Task: estimate the HSE06 on r2SCAN geometries result for an In atom (bonded to 5 O; 3.73 Å from the defect) at interstitial H (charge +1; as a hydroxyl; nearest metals Ga at 2.4 Å, In at 2.7 Å, Zn at 2.9 Å, In at 2.9 Å and Zn at 3.2 Å) in underdense amorphous InGaZnO4 of density 4.75 g/cm³ (remark: such values missed their lab check, which had only other elements; a learned potential made the glass).
Answer: quadrupole coupling C_Q of ¹¹⁵In 247 MHz

Q: What does r2SCAN give for an In atom (bonded to 5 O at 2.06 to 2.27 Å) in amorphous In2O3 (defect-free, quenched sample 3) (remark: such values missed their lab check, which had only other elements; a learned potential made the glass)?
A: The quadrupole coupling C_Q of ¹¹⁵In is -168 MHz and the field-gradient asymmetry η is 0.53.

Q: What does LAK on r2SCAN geometries give for an In atom (bonded to 5 O; 2.63 Å from the defect) at an O vacancy (charge +2; the missing O was bonded to 2 In and 1 Zn; nearest metals Zn at 2.0 Å, In at 2.3 Å, In at 2.6 Å, Ga at 3.2 Å and Zn at 3.3 Å) in amorphous In-Ga-Zn oxide (In:Ga:Zn = 3:1:2) (remark: such values missed their lab check, which had only other elements; a learned potential made the glass)?
A: The quadrupole coupling C_Q of ¹¹⁵In is 338 MHz.

Q: What does r2SCAN give for an In atom (bonded to 6 O; 3.48 Å from the defect) at interstitial H (charge -1; as H on metal; nearest metals In at 1.9 Å, In at 2.0 Å, In at 2.4 Å, Ga at 2.7 Å and Ga at 3.2 Å) in amorphous In-Ga oxide (In:Ga = 2:1) (remark: such values missed their lab check, which had only other elements; a learned potential made the glass; usually not the lowest form at this charge)?
A: The quadrupole coupling C_Q of ¹¹⁵In is 229 MHz and the field-gradient asymmetry η is 0.46.

Q: What does HSE06 on r2SCAN geometries give for an In atom (bonded to 5 O; to 6 O without the defect; 2.46 Å from the defect) at an O vacancy holding one H (charge -1; as H on metal; the missing O was bonded to 2 In and 2 Zn; nearest metals Zn at 1.5 Å, Zn at 2.1 Å, In at 2.5 Å, In at 2.5 Å and In at 2.9 Å) in amorphous In-Ga-Zn oxide (In:Ga:Zn = 2:1:1) (remark: such values missed their lab check, which had only other elements; a learned potential made the glass; it may ionize in a larger cell; metals trap two of the electrons, and in HSE06 such forms are almost never as stable as charge +1; includes a lasting rearrangement of the glass)?
A: The quadrupole coupling C_Q of ¹¹⁵In is 246 MHz.

Q: What does LAK on r2SCAN geometries give for an In atom (neighbours O at 2.01, 2.12, 2.17, 2.40 and 2.51 Å; nearest metal Zn at 3.13 Å; 2.28 Å from the defect) at an O vacancy (charge +2; the missing O was bonded to 1 In and 2 Zn; nearest metals In at 2.3 Å, Zn at 2.6 Å, Zn at 2.9 Å, Zn at 2.9 Å and Zn at 3.1 Å) in amorphous In-Ga-Zn-O (In:Ga:Zn = 1:3:6) (remark: such values missed their lab check, which had only other elements; a learned potential made the glass; the sign means little, as η is near 1)?
A: The quadrupole coupling C_Q of ¹¹⁵In is 277 MHz and the field-gradient asymmetry η is 0.92.

Q: What does r2SCAN give for an In atom (bonded to 6 O; 3.74 Å from the defect) at an O vacancy holding one H (charge +1; as H on metal; the missing O was bonded to 1 In, 1 Ga and 2 Zn; nearest metals Zn at 2.0 Å, Zn at 2.0 Å, In at 2.2 Å, Ga at 2.5 Å and Zn at 3.4 Å) in amorphous In-Ga-Zn-O (In:Ga:Zn = 1:1:2) (remark: such values missed their lab check, which had only other elements; a learned potential made the glass)?
A: The quadrupole coupling C_Q of ¹¹⁵In is 197 MHz and the field-gradient asymmetry η is 0.32.

Task: estimate the r2SCAN result for an In atom (bonded to 5 O; 3.27 Å from the defect) at interstitial H (charge -1; as H on metal; nearest metals In at 1.8 Å, In at 2.0 Å, Ga at 3.2 Å, In at 3.3 Å and Zn at 3.5 Å) in amorphous In-Ga-Zn-O (In:Ga:Zn = 10:1:1) (remark: such values missed their lab check, which had only other elements; a learned potential made the glass; usually not the lowest form at this charge).
Answer: quadrupole coupling C_Q of ¹¹⁵In 189 MHz and field-gradient asymmetry η 0.70

Q: What does r2SCAN give for an In atom (bonded to 6 O; 2.50 Å from the defect) at interstitial H (charge -1; as a hydroxyl; nearest metals In at 2.4 Å, In at 2.5 Å, Ga at 2.9 Å, Ga at 2.9 Å and In at 3.1 Å) in amorphous In-Ga-Zn oxide (In:Ga:Zn = 4:2:3) (remark: such values missed their lab check, which had only other elements; a learned potential made the glass; it may ionize in a larger cell; metals trap two of the electrons, and in HSE06 such forms are almost never as stable as charge +1; includes a lasting rearrangement of the glass)?
A: The quadrupole coupling C_Q of ¹¹⁵In is 181 MHz and the field-gradient asymmetry η is 0.48.

Task: estimate the r2SCAN result for an In atom (bonded to 4 O at 2.03 to 2.08 Å) in amorphous In-Ga-Zn oxide (In:Ga:Zn = 2:2:1) (defect-free, quenched sample 6) (remark: such values missed their lab check, which had only other elements; a learned potential made the glass).
Answer: quadrupole coupling C_Q of ¹¹⁵In -227 MHz and field-gradient asymmetry η 0.32

Task: estimate the HSE06 on r2SCAN geometries result for an In atom (bonded to 5 O and 1 H; to 6 O without the defect; 1.95 Å from the defect) at an O vacancy holding one H (charge -1; as H on metal; the missing O was bonded to 3 In and 1 Zn; nearest metals In at 1.7 Å, In at 2.3 Å, In at 2.5 Å, In at 2.5 Å and Zn at 3.5 Å) in amorphous In-Zn mixed oxide with a molar In-to-Zn ratio of 1:1 (remark: such values missed their lab check, which had only other elements; a learned potential made the glass; it may ionize in a larger cell; metals trap two of the electrons, and in HSE06 such forms are almost never as stable as charge +1).
Answer: quadrupole coupling C_Q of ¹¹⁵In 116 MHz